With ωB97M-V/SMD//B3LYP-D4, we obtain for the aqueous cleavage of the Si-H bond of Si(GeH3)(SiH3)2-H (a cluster model of SiGe) by HF2⁻ (3 further explicit waters, etchant at 1 mol/L, an alternative to the lowest path found, associative path) (remark: this method missed its lab check) a Gibbs energy barrier at 25 °C (largest rise from the reactants or any minimum reached first) of 105.8 kJ/mol.

With ωB97M-V/SMD//B3LYP-D4, we obtain for silicon–fluorine bond scission in SiH3-F on reaction with OH⁻ under aqueous conditions (3 further explicit waters, etchant at 1 mol/L, associative path) (remark: this method missed its lab check; rough, as its top isn't a saddle) a Gibbs energy barrier at 25 °C (largest rise from the reactants or any minimum reached first) of 30.9 kJ/mol and a log10 of the Eyring rate per bond in s⁻¹ (25 °C, 1 mol/L of etchant) of 7.4.

With LC-ωPBE-D3(BJ)/SMD//B3LYP-D4, we obtain for the aqueous cleavage of the Si-O bond of Si(CH3)2(OH)-OSiH3 (a cluster model of a low-k organosilicate) by F⁻ (3 further explicit waters, etchant at 1 mol/L, associative path) (remark: this method missed its lab check) a Gibbs energy barrier at 25 °C (largest rise from the reactants or any minimum reached first) of 88.5 kJ/mol and a log10 of the Eyring rate per bond in s⁻¹ (25 °C, 1 mol/L of etchant) of -2.7.

With ωB97M-V/C-PCM//B3LYP-D4, we obtain for the aqueous cleavage of the Si-O bond of Si(OH)2(O⁻)-OSiH3 (a cluster model of SiO2 in an alkali) by H3PO4 (3 further explicit waters, etchant at 1 mol/L, an alternative to the lowest path found, associative path) (remark: this method missed its lab check) a Gibbs energy barrier at 25 °C (largest rise from the reactants or any minimum reached first) of 71.6 kJ/mol.

Calculations on the aqueous cleavage of the Si-O bond of Si(OH)3-OH by water (helped by H3PO4) (3 further explicit waters, etchant at 1 mol/L, an alternative to the lowest path found, associative path) with LC-ωPBE-D3(BJ)/SMD//B3LYP-D4 (remark: this method missed its lab check) yield a Gibbs energy barrier at 25 °C (largest rise from the reactants or any minimum reached first) of 77.4 kJ/mol.

Calculations on Si-Si bond breaking by a pair of HF molecules in water for silicon modeled as a SiH2(SiH3)-SiH3 cluster (3 further explicit waters, etchant at 1 mol/L, its parts already together, direct path with no adduct) with r2SCAN-D4/SMD//B3LYP-D4 (remark: this method missed its lab check) yield a Gibbs energy barrier at 25 °C (largest rise from the reactants or any minimum reached first) of 119.5 kJ/mol and a log10 of the Eyring rate per bond in s⁻¹ (25 °C, 1 mol/L of preassociated etchant) of -8.1.

With PBE0-D3(BJ)/SMD//B3LYP-D4, we obtain for W–O bond cleavage in WO2(OH)-OWO2OH (a cluster model of WO3) by OH⁻ in aqueous solution (1 further explicit water, etchant at 1 mol/L, hydrolysis) (remark: this method missed its lab check; the metal has fewer neighbors than in many solids, so may react far more easily than its film; the metal may hold too few waters; with so few waters the separated reactants lie too high, so the etchant seems too reactive; ωB97M-V's barriers on metals are below measured ones; forms with a further bridge, which can be much lower, were left out) a Gibbs energy barrier at 25 °C (largest rise from the reactants or any minimum reached first) of 14.7 kJ/mol and a log10 of the Eyring rate per bond in s⁻¹ (25 °C, 1 mol/L of etchant) of 10.2.

Calculations on the aqueous oxidation of the Si-H bond of Si(BH3⁻)(SiH3)(OH)-H (a cluster model of silicon with boron) by HO2⁻ (3 further explicit waters, etchant at 1 mol/L, multistep oxidation) with DLPNO-CCSD(T)/CBS//B3LYP-D4 plus ωB97M-V/SMD solvation (remark: this method missed its lab check; continuum solvation is poor at so high a charge) yield a Gibbs energy barrier at 25 °C (largest rise from the reactants or any minimum reached first) of 85.0 kJ/mol and a log10 of the Eyring rate per bond in s⁻¹ (25 °C, 1 mol/L of etchant) of -2.1.

With r2SCAN-D4/SMD//B3LYP-D4, we obtain for the aqueous cleavage of the Si-F bond of Si(SiH3)3-F (a cluster model of silicon after a halogen's etch) by acid hydrolysis with H3O⁺ (3 further explicit waters, etchant at 1 mol/L, direct path with no adduct) (remark: this method missed its lab check; a structure keeps a stray imaginary mode; rough, as its top isn't a saddle; probably too high, as the hydronium must stay beside the bond) a Gibbs energy barrier at 25 °C (largest rise from the reactants or any minimum reached first) of 91.5 kJ/mol and a log10 of the Eyring rate per bond in s⁻¹ (25 °C, 1 mol/L of etchant) of -3.2.

Calculations on the aqueous cleavage of the Si-Si bond of SiH3-SiH3 (a cluster model of silicon) by water (3 further explicit waters, in pure water, direct path with no adduct) with ωB97M-V/C-PCM//B3LYP-D4 (remark: this method missed its lab check) yield a Gibbs energy barrier at 25 °C (largest rise from the reactants or any minimum reached first) of 143.1 kJ/mol and a log10 of the Eyring rate per bond in s⁻¹ (25 °C, in pure water) of -12.3.

Calculations on the reaction of ScF2(H2O)–OSc(OH)2(H2O) (model compound for Sc2O3) with HF and the H3O⁺ ion that cleaves the Sc–O linkage in water (3 further explicit waters, etchant at 1 mol/L, its parts already together, a path on which the metal first binds the new group) with ωB97M-V/C-PCM//B3LYP-D4 (remark: this method missed its lab check; the metal has fewer neighbors than in many solids, so may react far more easily than its film; the metal may hold too few waters; ωB97M-V's barriers on metals are below measured ones; forms with a further bridge, which can be much lower, were left out) yield a Gibbs energy barrier at 25 °C (largest rise from the reactants or any minimum reached first) of 51.6 kJ/mol and a log10 of the Eyring rate per bond in s⁻¹ (25 °C, 1 mol/L of preassociated etchant) of 3.7.

With ωB97M-V/C-PCM//B3LYP-D4, we obtain for the scission of the Si-N bond of Si(OH)3-NHSiF3 (a Si3N4 model cluster) by OH⁻ in aqueous solution (3 further explicit waters, etchant at 1 mol/L, associative path) (remark: this method missed its lab check; a lower path may exist; ωB97M-V's Si-N barriers are far below those from measured etch rates) a Gibbs energy barrier at 25 °C (largest rise from the reactants or any minimum reached first) of 83.5 kJ/mol and a log10 of the Eyring rate per bond in s⁻¹ (25 °C, 1 mol/L of etchant) of -1.8.

With ωB97M-V/SMD//B3LYP-D4, we obtain for the aqueous cleavage of the Ga-Sb bond of GaCl2(H2O)-SbH2 (a cluster model of GaSb) by HCl (3 further explicit waters, etchant at 1 mol/L, its parts already together, an alternative to the lowest path found, direct path with no adduct) (remark: this method missed its lab check; the metal has fewer neighbors than in many solids, so may react far more easily than its film; the metal may hold too few waters; ωB97M-V's barriers on metals are below measured ones) a Gibbs energy barrier at 25 °C (largest rise from the reactants or any minimum reached first) of 73.8 kJ/mol.

Calculations on the aqueous-phase oxidation of Si(OH)3-SiH2OH (a model cluster for silicon) by HO2⁻ at the Si-Si bond (3 further explicit waters, etchant at 1 mol/L, multistep oxidation) with DLPNO-CCSD(T)/CBS//B3LYP-D4 plus ωB97M-V/SMD solvation (remark: this method missed its lab check; rough, as its top isn't a saddle) yield a Gibbs energy barrier at 25 °C (largest rise from the reactants or any minimum reached first) of 29.4 kJ/mol and a log10 of the Eyring rate per bond in s⁻¹ (25 °C, 1 mol/L of etchant) of 7.6.

With ωB97M-V/C-PCM//B3LYP-D4, we obtain for Si–O bond cleavage in Si(OH)2F-OSi(OH)3 (a cluster model of SiO2) by H2O2 in aqueous solution with the reagent's O–O bond left intact (3 further explicit waters, etchant at 1 mol/L, associative path) (remark: this method missed its lab check) a Gibbs energy barrier at 25 °C (largest rise from the reactants or any minimum reached first) of 73.6 kJ/mol and a log10 of the Eyring rate per bond in s⁻¹ (25 °C, 1 mol/L of etchant) of -0.1.

With ωB97M-V/SMD//B3LYP-D4, we obtain for the aqueous cleavage of the Al-O bond of [Al(H2O)5-OH2]³⁺ by water (3 further explicit waters, in pure water, water exchange) (remark: this method missed its lab check; continuum solvation is poor at so high a charge; ωB97M-V's barriers on metals are below measured ones) a Gibbs energy barrier at 25 °C (largest rise from the reactants or any minimum reached first) of 58.8 kJ/mol and a log10 of the Eyring rate per bond in s⁻¹ (25 °C, in pure water) of 2.5.

With LC-ωPBE-D3(BJ)/SMD//B3LYP-D4, we obtain for the aqueous-phase oxidation of Ge(SiH3)(OH)2-SiH3 (a model cluster for SiGe) with H2O2 at the Ge-Si bond (6 further explicit waters, etchant at 1 mol/L, an alternative to the lowest path found, multistep oxidation) (remark: this method missed its lab check; ωB97M-V's barriers for Ge and SiGe are far above those from measured etch rates) a Gibbs energy barrier at 25 °C (largest rise from the reactants or any minimum reached first) of 132.4 kJ/mol.

With ωB97M-V/SMD//B3LYP-D4, we obtain for the aqueous cleavage of the Si-O bond of Si(OSiH3)2(SiH3)-OSiH3 (a cluster model of silicon's native oxide) by acid hydrolysis with H3O⁺ (3 further explicit waters, etchant at 1 mol/L, associative path) (remark: this method missed its lab check; probably too high, as the hydronium must stay beside the bond) a Gibbs energy barrier at 25 °C (largest rise from the reactants or any minimum reached first) of 96.9 kJ/mol, a log10 of the Eyring rate per bond in s⁻¹ (25 °C, 1 mol/L of etchant) of -4.2 and a log10 of the second-order Eyring rate constant per bond in L mol⁻¹ s⁻¹ (25 °C, dilute limit) of -4.2.

Calculations on the aqueous cleavage of the Si-O bond of Si(SiH3)3-OH (a cluster model of silicon) by HF with H3O⁺ (3 further explicit waters, etchant at 1 mol/L, its parts already together, direct path with no adduct) with PBE0-D3(BJ)/SMD//B3LYP-D4 (remark: this method missed its lab check) yield a Gibbs energy barrier at 25 °C (largest rise from the reactants or any minimum reached first) of 54.2 kJ/mol and a log10 of the Eyring rate per bond in s⁻¹ (25 °C, 1 mol/L of preassociated etchant) of 3.3.

Calculations on SiO2 etching by aqueous OH⁻ plus N(CH3)4⁺ (cluster SiF3-OSiH3, Si-O bond broken) (3 further explicit waters, etchant at 1 mol/L, its parts already together, an alternative to the lowest path found, associative path) with ωB97M-V/C-PCM//B3LYP-D4 (remark: this method missed its lab check; rough, as a constrained structure stands in for a saddle) yield a Gibbs energy barrier at 25 °C (largest rise from the reactants or any minimum reached first) of 80.7 kJ/mol.

Calculations on the aqueous oxidation of the Si-Si bond of SiH(GeH3)2-SiH3 (a cluster model of SiGe) by H2O2 (3 further explicit waters, etchant at 1 mol/L, an alternative to the lowest path found, multistep oxidation) with ωB97M-V/C-PCM//B3LYP-D4 (remark: this method missed its lab check) yield a Gibbs energy barrier at 25 °C (largest rise from the reactants or any minimum reached first) of 147.5 kJ/mol.

Calculations on HCl-induced gallium–oxygen bond cleavage in [Ga(OH)3–OSi(OH)3]⁻ (a molecular model of gallium silicate) in aqueous medium (3 further explicit waters, etchant at 1 mol/L, its parts already together, a path on which the metal first binds the new group) with ωB97M-V/C-PCM//B3LYP-D4 (remark: this method missed its lab check; the metal has fewer neighbors than in many solids, so may react far more easily than its film; the metal may hold too few waters; ωB97M-V's barriers on metals are below measured ones; forms with a further bridge, which can be much lower, were left out) yield a Gibbs energy barrier at 25 °C (largest rise from the reactants or any minimum reached first) of 39.3 kJ/mol and a log10 of the Eyring rate per bond in s⁻¹ (25 °C, 1 mol/L of preassociated etchant) of 5.9.

With r2SCAN-D4/SMD//B3LYP-D4, we obtain for the aqueous cleavage of the Si-O bond of SiF3-OB(OH)3⁻ (a cluster model of borosilicate glass) by water (helped by H3PO4) (3 further explicit waters, etchant at 1 mol/L, an alternative to the lowest path found, associative path) (remark: this method missed its lab check; rough, as a constrained structure stands in for a saddle) a Gibbs energy barrier at 25 °C (largest rise from the reactants or any minimum reached first) of 23.2 kJ/mol.

Calculations on the aqueous cleavage of the Si-O bond of Si(OSiH3)(CH3)2-OSiH3 (a cluster model of a low-k organosilicate) by F⁻ (3 further explicit waters, etchant at 1 mol/L, direct path with no adduct) with ωB97M-V/SMD//B3LYP-D4 (remark: this method missed its lab check; a lower path may exist) yield a Gibbs energy barrier at 25 °C (largest rise from the reactants or any minimum reached first) of 113.6 kJ/mol, a log10 of the Eyring rate per bond in s⁻¹ (25 °C, 1 mol/L of etchant) of -7.1 and a log10 of the second-order Eyring rate constant per bond in L mol⁻¹ s⁻¹ (25 °C, dilute limit) of -7.1.